PBEsol on r2SCAN geometries predicts that La interstitial in a-SiBCN with 8% H (charge state +1, E_F at midgap, averaged over the lowest-energy site of each cell) (remark: not checked against measurements; the glass is a bond-switching model; the guest binds to a flaw of the glass in some cells; the glass settled further in some cells; this method may prefer other sites) has a solution energy with respect to elemental bulk La of -3.18 eV and an insertion energy relative to an isolated La atom of -7.92 eV.
r2SCAN+rVV10 predicts that AlCl3 on unpassivated, bare Cu(110) (molecular adsorbate, areal density 0.93 nm⁻²) (remark: this method missed its lab check; counts from the monomer, though the vapour can be largely dimers) has an adsorption energy (negative if bound) of -2.53 eV.
r2SCAN+rVV10 predicts that a free-standing (111) film of 5 cation layers cut from polar orthorhombic (Pca21) HfO2 (polar axis c, in-plane lattice relaxed, with areas as cut, bare) (remark: not checked against measurements) has an average bond length d_avg in cation layer 1 counted from the face on the positive side of the polarization of 2.104 angstrom, an average bond length d_avg in cation layer 2 counted from the face on the positive side of the polarization of 2.115 angstrom, an average bond length d_avg in cation layer 3 counted from the face on the positive side of the polarization of 2.115 angstrom, an average bond length d_avg in cation layer 4 counted from the face on the positive side of the polarization of 2.116 angstrom and an average bond length d_avg in cation layer 5 counted from the face on the positive side of the polarization of 2.098 angstrom.
DLPNO-CCSD(T)/CBS//B3LYP-D4 plus ωB97M-V/SMD solvation predicts that the aqueous reaction H2O2 + Ga(OH)2(SbH2)(H2O) → H2O + Ga(OH)2(OSbH2)(H2O) (undissociated molecules at 1 mol/L in pure water, no explicit solvent) (remark: checked against only a few measurements) has a change in Gibbs energy on reaction at 25 °C of -354.1 kJ mol⁻¹.
PBEsol ΔSCF on r2SCAN+rVV10 geometries gives a surface Al atom (bonded to 3 O, and to N of the adsorbate; 0.4 Å above the adsorbate-free surface's top heavy atom) beside intact adsorbed SiH2(NEt2)2 on pristine (0001) facet of α-phase Al2O3 (coverage 0.73 × 10¹⁴ cm⁻²) (remark: its lab check passed, but had no case like this; partly dissociated, with a bond stretched by over 18%) a XPS chemical shift of Al 2p3/2 from the substrate component of -0.25 eV.
DFT (r2SCAN) gives cubic YPb3 (Pm-3m) (geometry optimized at the r²SCAN level) a specific Sharvin conductance, (001) plane of 0.757 ×10¹⁵ S/m², a specific Sharvin conductance, (110) plane of 0.733 ×10¹⁵ S/m² and a specific Sharvin conductance, (111) plane of 0.733 ×10¹⁵ S/m².
r2SCAN+rVV10//rev-vdW-DF2 gives CH3O overlayer on δ-Ni2Si(100) with Ni termination (Miller indices for b < a < c) (periodic surface cell of 1.05 square nanometres) (remark: not checked against measurements) an average formation energy per adsorbate at a coverage of 1.0 nm⁻², relative to gas-phase CH4, H2O and H2 of 0.31 eV, an average formation energy per adsorbate at a coverage of 2.9 nm⁻², relative to gas-phase CH4, H2O and H2 of 0.33 eV, an average formation energy per adsorbate at a coverage of 3.8 nm⁻², relative to gas-phase CH4, H2O and H2 of 0.35 eV, an average formation energy per adsorbate at a coverage of 5.7 nm⁻², relative to gas-phase CH4, H2O and H2 of 0.48 eV, an average formation energy per adsorbate at a coverage of 7.6 nm⁻², relative to gas-phase CH4, H2O and H2 of 0.56 eV and an average formation energy per adsorbate at a coverage of 10.5 nm⁻², relative to gas-phase CH4, H2O and H2 of 0.97 eV.
hybrid DFT (HSE06) gives an N vacancy near the interface of a Si3N4 layer on the polar faces of Al0.25Ga0.75N (amorphous Si3N4 on Al0.25Ga0.75N(000-1) (N face), interface no. 2, 4.0 Å from the interface into the Si3N4, site with 3 Si nearest neighbours) (remark: one site in one model; a metastable level; the defect moves or rebonds away from this site; this method missed its lab check) a 0/-1 trap level above the Al0.25Ga0.75N valence band edge of 2.87 eV, a thermodynamic transition level (0/-1), energy below the conduction band edge of Al0.25Ga0.75N of 0.85 eV, a 0/-1 trap level above the valence band edge of amorphous Si3N4 of 2.22 eV and an E_c − E(0/-1), amorphous Si3N4 of 2.23 eV.
optB88-vdW//rev-vdW-DF2 predicts that the reaction Ru(C6H6)(chd)* → Ru(chd)* + C6H6* on Ru(0001) precovered with 7.5 H per nm² (1.59 nm² cell, chd: 1,3-cyclohexadiene) (remark: the same calculation in rev-vdW-DF2 missed its lab check on clean surfaces' barriers; the path may rise further; only an estimate, as no saddle converged) has a forward activation barrier from the adsorbed reactant of 0.93 eV.
HSE06 ΔSCF on r2SCAN+rVV10 geometries gives a C atom (in a molecule with no bond to the surface; bonded to 2 H, C and Ga; one of 3 alike) of intact adsorbed GaEt3 on a-SiO2 with CH3 bonded to surface Si at 4.1 groups/nm² (coverage 0.69 × 10¹⁴ cm⁻²) (remark: its lab check passed, but had no case like this; one small patch, and a learned potential made the glass) a C 1s core ionization energy (relative to the vacuum level of the surface with no adsorbate, calibrated using one experimental peak) of 288.14 eV.
transition-state theory on rev-vdW-DF2//r2SCAN+rVV10 predicts that the reaction O-ZnEt* + H2O → O-Zn(OH)* + C2H6 (co-reactant's ligand exchange; following O-H* + ZnEt2 → O-ZnEt* + C2H6; the grafted Zn is bonded to one O and one OH of the surface) on hydroxylated bixbyite In2O3(111), with 3.4 bridging OH per nm² (1.78 nm² cell) (remark: r2SCAN+rVV10 missed its lab check on barriers) has a log10(rate/s⁻¹) per free site from the gas at 1 Torr, 100 °C of -3.8, a log10(rate/s⁻¹) per free site from the gas at 1 Torr, 200 °C of -2.6, a log10(rate/s⁻¹) per free site from the gas at 1 Torr, 300 °C of -1.9, a log10(rate/s⁻¹) per free site from the gas at 1 Torr, 400 °C of -1.4, a log10[k(100 °C)/s⁻¹], starting from the adsorbed state of -3.7 and a log10[k(200 °C)/s⁻¹], starting from the adsorbed state of -0.2.
LAK on r2SCAN geometries predicts that an O atom (bonded to 1 Ga and 2 Zn; 3.43 Å from the defect) at interstitial H (charge -1; as a hydroxyl; nearest metals Zn at 2.3 Å, Zn at 2.5 Å, Zn at 2.6 Å, In at 2.9 Å and Zn at 2.9 Å) in amorphous In-Ga-Zn oxide (In:Ga:Zn = 1:1:2) (remark: such values missed their lab check; a learned potential made the glass; it may ionize in a larger cell; metals trap two of the electrons, and in HSE06 such forms are almost never as stable as charge +1; includes a lasting rearrangement of the glass) has a ¹⁷O quadrupolar coupling constant C_Q of 4.35 MHz.
LAK on r2SCAN geometries gives GaN (P63mc) with Be on 1.39% of the Ga sites (6.1×10²⁰ cm⁻³) (periodic array of neutral dopants, at the undoped r2SCAN lattice, no spin-orbit coupling) (remark: not checked against measurements) a band velocity at the Fermi surface normalized to the undoped band's (corrected for the dopant array's band folding) of 0.98, a Fermi-surface spectral weight of the unfolded band of 80 %, a contribution of beryllium orbitals to the band on the Fermi surface (FS) of 0.5 % and a pre-doping band weight on the replaced atom at E_F of 0.3 %.
rev-vdW-DF2 gives the NH3(ads) layer on TaN(10-11) (ε phase, N-term.) (periodic surface cell of 1.12 square nanometres) a Φ(θ = 5.4 nm⁻²) of 2.01 eV and an average Bader charge per adsorbate at a coverage of 5.4 nm⁻² of -0.05 e.
rev-vdW-DF2 gives the reaction CH3CH* → CH3C* + H* on Si-terminated Mo5Si3(110) (remark: this method missed its lab check) a forward activation barrier from the adsorbed reactant of 0.56 eV.
DFT (r2SCAN) gives amorphous InGaZnO4 with one O atom replaced by N (O site, original bond lengths Zn–O 1.97 Å, Ga–O 2.01 Å, In–O 2.11 and 2.54 Å) (remark: a learned potential made the glass; not checked against measurements, and a related check on crystals missed; the RPA puts such levels lower in energy; one site in one model) a (-1/+1) level's depth below the conduction band minimum of 0.67 eV.
DFT-PBEsol gives the asymmetric 46.4° grain boundary (12 -11 5)/(16 -3 -5) (Σ29) in bcc W (remark: not checked against measurements) a γ_GB of 2.68 J/m².
DLPNO-CCSD(T)/CBS//B3LYP-D4 plus ωB97M-V/SMD solvation with no outer waters predicts that the complexation reaction [Si(OH)4] + C4H6O5 ⇌ [Si(C4H4O5)(OH)2(H2O)] + H2O in aqueous medium (ligand, in any protonation state: L-malate) (remark: not checked against measurements, and ωB97M-V/SMD's mean absolute error on binding constants is 8.1 log units) has a decadic logarithm of K_eq at 25 °C of -4.5.
ωB97M-V//PBE0-D3(BJ) gives the gas-phase reaction Ti(C5Me5)H(OMe)2 → Ti(C5Me5)(OMe) + MeOH (remark: not checked against measurements; the saddle lies below the separated products; the program warned about an electronic state; the products need a change of spin) a H_TS − H_reactants at 298 K, single step of 222.3 kJ mol⁻¹, a Gibbs free energy of activation at 298 K and 1 bar (one step) of 222 kJ mol⁻¹, a Gibbs free energy of activation at 500 K and 1 bar (one step) of 221 kJ mol⁻¹ and a Gibbs free energy of activation at 700 K and 1 bar (one step) of 221 kJ mol⁻¹.
PBEsol ΔSCF on r2SCAN geometries gives a Zn vacancy defect in wurtzite ZnO (P6_3mc) (charge -2, atom: O with 3 Zn at 1.88 to 1.89 Å, 2.2 Å from the defect) (remark: such values missed their lab check) a ΔE_B(O 1s) relative to the perfect crystal of -1.77 eV.
r2SCAN on r2SCAN+rVV10 geometries predicts that 2H-phase WS2 (P63/mmc) with 1% Br-for-S substitution (dopant concentration 3.7×10²⁰ cm⁻³) (layered crystal in bulk form, neutral dopant superlattice, r2SCAN+rVV10 cell parameters of the undoped host, SOC excluded) (remark: not checked against measurements; its carriers are neither clearly free nor bound) has an energy of the conduction valley at 0.25 of the way from K to H relative to the band edge (undoped host) of 0.169 eV.
optB88-vdW//rev-vdW-DF2 gives the reaction SiCH3* + H* → CH4* + Si* on Mo(110) (remark: not checked against measurements) a reaction energy relative to isolated adsorbed species, without coadsorbate interactions of 0.71 eV.
ωB97X-D3(BJ) predicts that the gas-phase reaction HN(CH3)2 + Si(OCH3)(OSiH3)3 → Si(OH)(OSiH3)3 + N(CH3)3 (second reactant: a molecular model of a methoxy group; surface modeled: silica) has a length of the reacting H–N bond in the first reactant of 1.01 angstrom, a Mayer bond order (MBO) of the reactive H–N bond in the first reactant of 0.98, a d(C–O) of the reacting bond in the second reactant of 1.42 angstrom, a C-O Mayer BO (reacting bond, reactant 2) of 0.87 and a Hirshfeld charge on C in the second reactant of -0.02 e.
r2SCAN-D4//PBE0-D3(BJ) gives the gas-phase reaction AlH2(OEt) → AlH3 + MeCHO (remark: not checked against measurements; the saddle lies below the separated products) a H_TS − H_reactants at 298 K, single step of 135.8 kJ mol⁻¹.
scalar-relativistic CCSD(T) gives a two-atom system of uncharged Mn and Sn in free space (pair energy minus the sum of the isolated-atom energies, lowest state found) (remark: not checked against measurements) a V(r = 1.6 Å) of 13.39 eV, a V(r = 1.8 Å) of 5.398 eV, a V(r = 2 Å) of 1.635 eV, a V(r = 2.2 Å) of -0.082 eV and a V(r = 2.4 Å) of -0.800 eV.
scalar-relativistic r2SCAN predicts that an isolated pair of neutral Cl and Cs atoms (lowest electronic state found, positive if the Cs end is positive) has a dipole moment function μ(R) at R = 1.2 Å of 0.72 D, a dipole moment function μ(R) at R = 1.3 Å of 0.82 D, a dipole moment function μ(R) at R = 1.4 Å of 0.98 D, a dipole moment function μ(R) at R = 1.5 Å of 0.54 D, a dipole moment function μ(R) at R = 1.6 Å of 0.09 D and a dipole moment function μ(R) at R = 1.8 Å of 0.70 D.
BEEF-vdW on rescaled rev-vdW-DF2 geometries predicts that O at a subsurface interstitial site of the Ni/Si-terminated NiSi(111) surface (axes b < a < c, 1.3 O atoms/nm², most stable site up to 2.15 Å deep) (remark: the same calculation in rev-vdW-DF2 missed its lab check on pure metals; a host atom moved far off its site; metastable, as a structure with a displaced host atom lies over 1 eV lower) has an absorption energy (O referenced to gas-phase H2O − H2, negative = exothermic) of 2.33 eV and a ΔE vs. O(ads) of 3.58 eV.
ωB97M-V//ωB97X-D3(BJ) gives the gas-phase dissociative ionization e⁻ + GaH(OtBu) → Ga(OtBu)⁺ + H + 2 e⁻ (remark: not checked against measurements) a 0 K thermochemical limit for the reaction of 9.78 eV.
r2SCAN+rVV10//rev-vdW-DF2 predicts that Rh(CH2CHCH2)3 on Rh(111) with 5.1 preadsorbed H atoms per nm² (periodic surface cell of 1.57 square nanometres) (remark: the same calculation in rev-vdW-DF2 missed its lab check on clean surfaces; it may split as it lands; the slab's lower magnetic state isn't used) has a change in adsorption energy relative to the clean surface (positive = weaker binding) of -0.01 eV.
r2SCAN+rVV10 gives the etch step (*Si)GeHCl2 + HCl(g) → *SiH + GeHCl3(g) (HCl breaking the last Ge-Si back bond) on Si(111), with one H on each top Si atom (1.15 nm² cell) (remark: its k-points omit Γ, so the gap may be too wide) a calculated initial thin-slab band gap including surface states of 1.43 eV, a calculated E_gap (thin slab, incl. surface states, TS) of 1.40 eV and a calculated E_LUMO − E_HOMO of the reacted thin slab (surface states counted, any gas product removed) of 1.43 eV.
RPBE//rev-vdW-DF2 gives AlH(hfac)* → AlH* + hfac* on the Ir(111) surface (hfac: hexafluoroacetylacetonate) (remark: this method puts whole depositions too far uphill; a bond is so stretched that an adsorbate may be little more than its pieces) a reaction energy relative to isolated adsorbed species, without coadsorbate interactions of 1.56 eV.
r2SCAN with semicore states predicts that a Zn atom (bonded to 5 O at 1.96 to 2.39 Å) in a-In-Zn-O (cation ratio In:Zn = 1:3) (quenched sample no. 2, free of defects) (remark: such values missed their lab check; a learned potential made the glass) has a ⁶⁷Zn quadrupole coupling constant (C_Q) of 21.6 MHz.